According to DFT-r2SCAN, a Mg dopant on a Zn site complexed with a N dopant on an O site in wurtzite ZnO [P63mc] has a pairing energy for Mg_Zn⁰ + N_O⁰ → (Mg_Zn–N_O)⁰ (positive if bound) of -0.27 eV and a pairing energy for Mg_Zn⁰ + N_O⁻ → (Mg_Zn–N_O)⁻ (positive if bound) of -0.35 eV.
At the PBE0 level, Al on Hf's site next to La on Hf's site in HfZrO4 [Pc] (an ordered alloy) (remark: the host may rearrange around Al_Hf–La_Hf(+2); the host may rearrange around Al_Hf(+1); the host may rearrange around La_Hf(+1)) shows a pairing energy for Al_Hf⁺ + La_Hf⁺ → (Al_Hf–La_Hf)²⁺ (positive if bound) of 1.36 eV.
At the DFT-r2SCAN level, a Mg dopant on a Hf site complexed with a Si dopant on a Hf site in polar orthorhombic HfO2 [Pca21] (remark: the host may rearrange around Mg_Hf–Si_Hf(0); the host may rearrange around Mg_Hf(0)) shows a pairing energy for Mg_Hf⁰ + Si_Hf⁰ → (Mg_Hf–Si_Hf)⁰ (positive if bound) of 1.61 eV.
At the DFT-HSE06 level, O on N's site next to a vacancy of N in wurtzite GaN [P63mc] shows a pairing energy for Fermi level at the valence band maximum (positive if bound) of -1.21 eV, a pairing energy for Fermi level in the middle of the gap (positive if bound) of -0.39 eV, a pairing energy for Fermi level at the conduction band minimum (positive if bound) of 0.89 eV and a pairing energy for neutral pair from neutral constituents (positive if bound) of 0.89 eV.
According to DFT-r2SCAN, a Na dopant on a Ca site complexed with interstitial F in alpha-CaF2 has a pairing energy for Na_Ca⁰ + F_i⁰ → (Na_Ca–F_i)⁰ (positive if bound) of 0.50 eV, a pairing energy for Na_Ca⁻ + F_i⁰ → (Na_Ca–F_i)⁻ (positive if bound) of 0.22 eV and a pairing energy for Na_Ca⁻ + F_i⁻ → (Na_Ca–F_i)²⁻ (positive if bound) of -0.38 eV.
At the DFT-HSE06 level, C on O's site next to N on O's site in monoclinic ZrO2 [P21/c] (remark: a level of C_O–N_O may be missing) shows a pairing energy for Fermi level in the middle of the gap (positive if bound) of 2.98 eV, a pairing energy for Fermi level at the conduction band minimum (positive if bound) of -0.40 eV and a pairing energy for neutral pair from neutral constituents (positive if bound) of 3.03 eV.
According to PBE0, a Mg dopant on a Si site complexed with a F interstitial in alpha-quartz SiO2 (remark: Mg_Si–F_i(-1) can rearrange into a lower defect; Mg_Si–F_i can rearrange into a lower defect; the host may rearrange around Mg_Si(0); F_i can rearrange into a lower defect) has a pairing energy for Mg_Si⁰ + F_i⁻ → (Mg_Si–F_i)⁻ (positive if bound) of 1.58 eV.
At the DFT-HSE06 level, a Cl dopant on a C site complexed with a Mg dopant on a Si site in 4H-SiC shows a pairing energy for Fermi level at the valence band maximum (positive if bound) of 1.65 eV, a pairing energy for Fermi level in the middle of the gap (positive if bound) of 3.81 eV, a pairing energy for Fermi level at the conduction band minimum (positive if bound) of 1.59 eV and a pairing energy for neutral pair from neutral constituents (positive if bound) of 6.02 eV.